{"compound": "Ta3Mo2", "space_group": "I4/mmm", "method": "DFT (PBEsol)", "formation energy [eV/atom]": -0.17}
{"compound": "ordered In0.5Ga0.5I3", "space_group": "No. 5", "method": "SCAN", "remark": "doubtful: it includes the strain energy of another functional's geometry", "formation energy [eV/atom]": -0.66}
{"compound": "InGa2PAs2", "space_group": "I-4m2", "method": "r²SCAN+D3(BJ)", "remark": "doubtful: it includes the strain energy of another functional's geometry", "formation energy [eV/atom]": -0.41}
{"compound": "ZnSnSeTe", "space_group": "No. 6", "method": "r2SCAN meta-GGA", "formation energy [eV/atom]": -0.38}
{"compound": "AgMgCsO2", "space_group": "No. 67", "method": "r2SCAN meta-GGA", "formation energy [eV/atom]": -1.58}
{"compound": "Ti2CdC", "space_group": "No. 160", "method": "DFT-LDA", "formation energy [eV/atom]": -0.65}
{"compound": "CuRhTi", "space_group": "No. 15", "method": "r²SCAN+SOC", "formation energy [eV/atom]": -0.51}
{"compound": "hexagonal NiCoP", "method": "HSE06 hybrid DFT", "remark": "doubtful: it includes the strain energy of another functional's geometry", "formation energy [eV/atom]": -0.37}